DFT results

aqueous oxidation of the Si-H bond of Si(AsH2)(SiH3)(OH)-H (a cluster model of silicon with arsenic) by H2O2, with 3 extra water molecules treated explicitly, 1 mol L⁻¹ etchant, oxidation via a multistep mechanism | r2SCAN-D4/SMD//B3LYP-D4 (remark: this method missed its lab check; in ωB97M-V/SMD it lies below a neighboring minimum, so is no barrier from that side) | relative Gibbs energy of TS1 (Si-O bond forming and H transfer, 25 °C, separated reactants taken as zero): 55.3 kJ/mol